V_O near the HfO2/Si(001) interface, interface 2 between the lower (001) face of Si and amorphous HfO2, 6.6 Å into the HfO2, 3 Hf nearest neighbours; hybrid DFT (HSE06) (remark: one site in one model; one charge is only metastable; a lower structure may be missing; this method missed its lab check); transition level above valence band of Si (+2/+1): 1.40 eV; transition level below conduction band of Si (+2/+1): -0.28 eV; transition level above valence band of amorphous HfO2 (+2/+1): 4.05 eV; transition level below conduction band of amorphous HfO2 (+2/+1): 1.51 eV; transition level above valence band of Si (+2/0): 1.26 eV; transition level below conduction band of Si (+2/0): -0.13 eV